- O interstitial near the amorphous HfO2/amorphous Al2O3 interface, 0.1 Å into the amorphous Al2O3 from interface 2, bonded to 1 Al + 2 Hf + 1 O at charge 0, bonded to 1 Al + 2 Hf at charge -2: HISS (remark: one site in one model; shallow levels aren't counted) equilibrium charge state for E_F = E_VBM of a-HfO2 0.00 e, q at E_F = E_CBM of amorphous HfO2 -2 e